Simulation summary

* gas-phase reaction ReCp(CO)2(N2) → ReCp(CO)(N2) + CO: PBE0-D3(BJ) (remark: not checked against measurements; a ground state's spin is unsure) bond dissociation energy at 298 K (as an enthalpy) 297.0 kJ/mol, reaction entropy at 298 K and 1 bar 163 J/(mol K)
* gas-phase reaction SnMe3(acac) → SnMe2(acac) + Me, acac: acetylacetonato: ωB97M-V//PBE0-D3(BJ) in PySCF bond dissociation energy at 298 K (as an enthalpy) 280.7 kJ/mol
* the gas-phase reaction GaBr3(CO) → GaBr3 + CO: r2SCAN-D4//PBE0-D3(BJ) (remark: this method missed its lab check) bond dissociation energy at 298 K (as an enthalpy) 29.2 kJ/mol
* gas-phase reaction Fe(CO)4(OH2) → Fe(CO)4 + H2O: ωB97M-V//PBE0-D3(BJ) (remark: this method missed its lab check; unsure, as CCSD(T) disagrees; a ground state's spin is unsure) bond dissociation energy at 298 K (as an enthalpy) 36.4 kJ/mol, Gibbs free energy change of the reaction at 298 K and 1 bar -10 kJ/mol, Gibbs free energy change of the reaction at 500 K and 1 bar -41 kJ/mol, Gibbs free energy change of the reaction at 700 K and 1 bar -71 kJ/mol